Simulation summary

According to r2SCAN, tetragonal MnCu4Hg5 (P4/mmm) (+1.2% biaxial strain in the (001) plane) has a lattice parameter a of 3.177 Å, a lattice parameter c of 16.62 Å, a density of 12.99 g/cm3, a mean nearest-neighbour (NN) spacing of 2.781 Å, a shortest Hg–neighbor distance in the first coordination shell of 2.762 Å and a longest Hg–neighbour distance in the first coordination sphere of 3.636 Å.
According to EV93, monoclinic CaGa4O7 (C2/c) has an effective mass of electrons of 0.39 mₑ.
At the r2SCAN level, monoclinic Ta4MoRuC2N4 (Cm) shows a density of states N(E) averaged over approximately EF ± 0.4 eV of 0.406 states/eV per atom.
According to r²SCAN+rVV10, orthorhombic C2P2Te3 (Pnma) has an effective mass of electrons of 0.39 mₑ.
At the rVV10 level, triclinic C16H12O2S9 (P-1) shows a formation energy per atom of -0.1 eV per atom.
According to r2SCAN, Mg2ZnS2Te (P3m1) has a density of 4.280 g/cm3, a mean nearest-neighbour (NN) spacing of 2.637 Å, a lattice parameter a of 3.821 Å, a lattice parameter c of 9.383 Å and an average nearest-neighbor distance at the 6-coordinate Zn site of 2.703 Å.
According to MN15-L, trigonal Cr2NbWN4 (P3m1) (+0.8% biaxial strain in the (0001) plane) has a density of states N(E) averaged over approximately EF ± 0.2 eV of 0.363 states/eV per atom.
According to MACE-MPA-0+D3(BJ) (machine-learned potential), monoclinic CdMnTe2 (Cm) has a V/N of 33 Å³ per atom.
According to SevenNet-0 (machine-learned potential), tetragonal BaTa4O6 (P4/mmm) (remark: without LO-TO splitting) has a maximum zone-center phonon frequency (no LO-TO splitting) of 485 cm-1.
According to BEEF-vdW, trigonal CuSn4 (P3_121) has a V/N of 26 Å³ per atom.
At the HSE06 level, monoclinic Sc4Se4TeS (C2/m) shows a calculated VBM–CBM gap of 1.9 eV.
At the Stillinger-Weber (force field) level, trigonal Zn6STe5 (P3m1) shows a lowest optical-branch frequency at the BZ center (negative for an imaginary mode) of 30.88 cm-1.
At the r2SCAN level, MgHgGe2As4 (I-4) shows an elastic modulus C13 of 48.61 GPa, an elastic modulus C33 of 80.84 GPa, an elastic modulus C44 of 41.43 GPa, a Poisson's ratio (Voigt–Reuss–Hill average) of 0.288, a speed of sound (longitudinal, polycrystalline) of 4.275 km s⁻¹ and a polycrystalline shear wave velocity of 2.334 km s⁻¹.
According to LDA, trigonal HfVS4 (P-3m1) has a density of states N(E) averaged over approximately EF ± 0.2 eV of 0.356 states/eV per atom, a near-EF spin polarization of 30.95 %, a maximum local spin moment of 0.785 μB, a magnetocrystalline anisotropy per atom (positive favours an easy axis over an easy plane) of -0.002 meV/atom, a MCA energy density (+ easy axis, − easy plane) of -0.016 MJ/m³ and an orbital magnetic moment μL of the most magnetic species of -0.006 μB.
At the PET-OMAD-S (machine-learned potential) level, Ti4PbN2 (Cmcm) shows a bulk elastic modulus of 169 GPa.
According to LDA, orthorhombic KBaI2Br (Pmmm) (at 1.5 GPa, started as P21/m) (remark: doubtful: it includes the strain energy of another functional's geometry) has an enthalpy relative to the Pmmm phase of -204.2 meV/atom.
According to Stillinger-Weber (force field), rhombohedral CdZn6Se7 (R3m) has a V/N of 23 Å³ per atom.
According to r²SCAN+SOC, tetragonal Ta2Mo5 (I4/mmm) has a density of states N(E) averaged over approximately EF ± 0.2 eV of 0.476 states/eV per atom.
At the r²SCAN+D3(BJ) level, triclinic C6H14N4O4Te2 (P-1) shows a lattice parameter a of 6.165 Å, a unit-cell edge length b of 7.797 Å, a lattice parameter c of 8.601 Å, a density of 2.192 g/cm3 and a mean nearest-neighbour (NN) spacing of 1.173 Å.
At the r2SCAN level, orthorhombic Al4Se4TeS (Pmm2) (+3% biaxial strain in the (100) plane, other dimensions held) shows an effective mass of electrons of 0.27 mₑ.
According to r2SCAN, monoclinic TlCu3Se2 (C2/m) (+1.5% biaxial strain in the (001) plane) has a V/N of 20 Å³ per atom.
At the rVV10 level, orthorhombic C6H2Cl2N2O (P2_12_12_1) shows an effective mass of electrons of 4.57 mₑ.
At the HSE06 level, tetragonal PbF2 (P4/nmm) shows a calculated Eg^dir of 5.416 eV. When PbF2 (cubic, Fm-3m) is measured, the band gap is 5.0 eV.
According to HSE06, CsCl-type SnTe (remark: doubtful: it includes the strain energy of another functional's geometry) has a formation energy per atom of 0.0 eV per atom. Experiment gives SnTe (NaCl structure (B1), Fm-3m) a formation enthalpy of -61.2 kJ/mol (298 K).
According to PBEsol, monoclinic Rb4CdZnSn2 (C2/m) has a lowest optical-branch frequency at the BZ center (negative for an imaginary mode) of 38.53 cm-1.
According to rigid-ion Morse (force field), ilmenite-type MgGeO3 (R-3) (-0.5% uniaxial strain along [1-100]) has an energy relative to the unstrained structure of 0.235 meV/atom and a uniaxial tensile stress (negative in compression) of -1.542 GPa.
According to MACE-MPA-0 (machine-learned potential), TiSi3VC5 (P3m1) has a bulk elastic modulus of 175 GPa.
At the rSCAN level, monoclinic TiSi2O6 (C2) (remark: doubtful) shows an effective mass of electrons of 6.87 mₑ.
According to LDA, tetragonal YCrRh6 (P4/mmm) has a density of states N(E) averaged over approximately EF ± 0.2 eV of 0.840 states/eV per atom, a VRH shear modulus G of 123.5 GPa, an isotropic Young's modulus in the Voigt–Reuss–Hill (VRH) scheme of 316.3 GPa, an elastic modulus C11 of 374.2 GPa, an elastic modulus C12 of 189.5 GPa and an elastic modulus C13 of 172.1 GPa.
At the PET-OMat-S (machine-learned potential) level, hexagonal Cr4SiN3 (P6_3/mmc) (remark: not the ground state) shows an elastic modulus C44 of 95.29 GPa, a Poisson's ratio (Voigt–Reuss–Hill average) of 0.349, a speed of sound (longitudinal, polycrystalline) of 7.366 km s⁻¹, a polycrystalline shear wave velocity of 3.545 km s⁻¹ and a ΘD (elastic) of 555.8 K.
At the GLLB-SC level, trigonal ordered Ga0.75Al0.25N (P3m1) (+1.6% uniaxial strain along [0001]) shows an effective mass of electrons of 0.22 mₑ.
According to LDA, monoclinic Sn2ZrS4Se2 (C2/m) (remark: doubtful: the gap is so narrow that the bands may be crossed or inverted) has a calculated Eg^dir of 0.316 eV.